Calculated properties

r²SCAN+rVV10 gives the etch step (*Si)2(*SiF)SiF + Cl(g) → (*Si)2SiClF + *SiF• (Cl• breaking the Si-Si dimer bond) on Si(100)-(2×1):F with one F on each dimer atom (periodic surface cell, 1.18 nm² in area) a d_Si-Cl (new bond, product) of 2.06 Å. ωB97M-V/SMD//B3LYP-D4 predicts that the aqueous Si(OH)F₂-OSiH₃ + H₃PO₄ reaction (Si–O cleavage, SiO₂ cluster model) (explicit solvation by 2 further H2O, 1 mol dm⁻³ etchant, by an associative mechanism) (remark: this method missed its lab check) has a gas-phase electronic contribution to the activation free energy at 25 °C of -83.6 kJ mol⁻¹, a solvation contribution to the Gibbs free energy of activation (implicit solvent, 25 °C) of 67.2 kJ mol⁻¹, a ZPE correction to the activation free energy at 25 °C of 8.1 kJ mol⁻¹, a ΔH‡_thermal (25 °C, excl. ZPE) of -0.9 kJ mol⁻¹ and a ΔG‡ − ΔH‡ at 25 °C (entropic term, −TΔS‡) of 56.0 kJ mol⁻¹. r²SCAN+rVV10//rev-vdW-DF2 predicts that N adatom on Mo(110) precovered with 8.9 Cl atoms per nm² (slab area 1.12 × 10⁻¹⁴ cm² per cell) (remark: the same calculation in rev-vdW-DF2 missed its lab check on clean surfaces; the layer rearranges into a higher form than its reference, and a lower one may exist) has an E_f (vs. NH₃(g), H₂(g)) of -0.03 eV and an adsorption energy relative to that on the clean surface (positive = destabilized) of 0.93 eV. LAK on r²SCAN geometries predicts that an In atom (bonded to 6 O at 2.13 to 2.35 Å) in amorphous In-Ga oxide (In:Ga = 3:1) (defect-free, quenched sample 6) (remark: such values missed their lab check, which had only other elements; a learned potential made the glass) has a ¹¹⁵In NMR quadrupolar coupling parameter C_Q of 78 MHz. r2SCAN gives hydrogen replacing carbon (HC) in 4H-SiC (space group P6₃mc) (4H, C k site, -1 charge state, off-center H) a distance of the hydrogen atom from its nominal lattice position of 0.96 Å. LAK on r²SCAN geometries predicts that an O atom (bonded to 2 In, 1 Ga and 1 Zn; 2.96 Å from the defect) at interstitial H (charge +1; as a hydroxyl; nearest metals In at 2.5 Å, In at 2.6 Å, In at 2.8 Å, In at 2.9 Å and Ga at 3.1 Å) in non-crystalline In–Ga–Zn oxide with [In]:[Ga]:[Zn] = 2:3:1 (remark: such values missed their lab check; a learned potential made the glass) has a ¹⁷O C_Q of -1.18 MHz. r²SCAN-D4//ωB97X-D3(BJ) (ωB97X-V for some structures) predicts that the reactant complex of the gas-phase abstraction Ru(chd)(CO)3 + Br → Ru(cyclo[CH2CHCHCHCHCH])(CO)3 + HBr (doublet; chd: 1,3-cyclohexadiene) (remark: not checked against measurements) has an enthalpy change from the free reactants at 298 K of -105.8 kJ mol⁻¹. ωB97M-V/SMD//B3LYP-D4 with 12 explicit outer waters predicts that aqueous [MoO2(C2HO4)2(C2O4)]²⁻ (octahedral, singlet, ligand bound by 4 carboxyl O, protonated at carboxyl O ×2; ligand, in any protonation state: oxalate) has a total IAO charge of the explicit outer hydration shell of -0.36 e. PBEsol ΔSCF on r²SCAN+rVV10 geometries gives a surface O atom (bonded to H and 2 La; donating an H bond to O; 0.1 Å above the adsorbate-free surface's top heavy atom) beside the adsorbed product of the step O-Zr(NEtMe)3* + H2O → O-Zr(NEtMe)2(OH)* + HNEtMe (earlier: Zr(NEtMe)4 binds at O-H and loses NEtMe as HNEtMe) on hydroxylated (0001) surface of hexagonal La₂O₃ with 10.0 OH groups per nm² (surface coverage 0.83 nm⁻²) (remark: its lab check passed, but had no case like this; one of several forms of this termination; the surface is metastable, as it has a lower form; the substrate's O line converged slowly; the product may have lower forms; a little less sure, as it converged slowly) a ΔBE(O 1s) vs. the substrate peak of 1.20 eV. r2SCAN gives an O atom (bonded to 2 Ga and 1 Zn; 3.88 Å from the defect) at interstitial H (charge +1; as a hydroxyl; nearest metals Zn at 2.5 Å, Zn at 2.6 Å, Zn at 2.6 Å, Zn at 2.7 Å and Zn at 2.7 Å) in amorphous Ga-Zn-O with Ga:Zn = 1:5 (remark: such values missed their lab check; a learned potential made the glass; includes a lasting rearrangement of the glass) a ¹⁷O C_Q of 6.02 MHz and an electric-field-gradient (EFG) asymmetry η of 0.47. r²SCAN-D4//ωB97X-D3(BJ) gives the gas-phase dissociative ionization e⁻ + MgCp(OSiMe3) → MgCp + OSiMe3⁺ (rearranged) + 2 e⁻ (remark: not checked against measurements) a thermodynamic threshold (T = 0 K) of 10.90 eV. ωB97X-D3(BJ) gives the initial complex formed between AlH(CH₃)₂ and CH₃CH₂OH in the gas phase before protolytic cleavage to Al(CH₃CH₂O)(CH₃)₂ and H₂ (total electron spin 0) an entropy with respect to the infinitely separated reactants (298 K, 1 bar) of -167.0 J/(mol K) and a total Hirshfeld charge of the reactant 1 fragment of -0.31 e.